Calculations on gaseous Ru(cod)(CO)3 (name: tricarbonyl(1,5-cyclooctadiene)ruthenium) with B2GP-PLYP-D3(BJ)//ωB97X-D3(BJ) (remark: not checked against measurements) yield an ionization energy without geometry relaxation of 7.85 eV, an adiabatic ionization potential of 7.01 eV, an adiabatic electron affinity including structural rearrangement of the anion of 0.50 eV and a vertical detachment energy of the rearranged anion of 1.74 eV.